hybrid DFT (HSE06) run on 4H-CSi, F–C complex (F_C–C_Si), 4H polytype, charge +2, spin 1/2, on the hexagonal site of Si and the quasi-cubic site of C, about Cs symmetry, nucleus: F with 2 Si at 1.89 Å, part of the defect, 2.7 Å from the atom with the most spin (remark: in a test radical the isotropic part was over 25% off the all-electron value) finished: principal value of A(¹⁹F) with the smallest magnitude = 448 MHz, ¹⁹F hyperfine A-tensor eigenvalue with the second-largest absolute value = 450 MHz, principal fluorine-19 hyperfine coupling of greatest magnitude = 470 MHz, core spin-polarization component of the ¹⁹F isotropic HFCC = 7.34 MHz
hybrid DFT (HSE06) run on zircon-type O₄SiZr, P–F complex (P_Si–F_O), charge +1, spin 1/2, about Cs symmetry, nucleus: F with 2 Zr at 2.09 to 2.23 Å and 1 O at 2.40 Å, part of the defect, 2.65 Å from the atom with the most spin (remark: this charge is never the stable one; in a test radical the isotropic part was over 25% off the all-electron value) finished: principal value of A(¹⁹F) with the smallest magnitude = -2.35 MHz, ¹⁹F hyperfine A-tensor eigenvalue with the second-largest absolute value = -2.60 MHz, principal fluorine-19 hyperfine coupling of greatest magnitude = 4.38 MHz, core spin-polarization component of the ¹⁹F isotropic HFCC = -0.31 MHz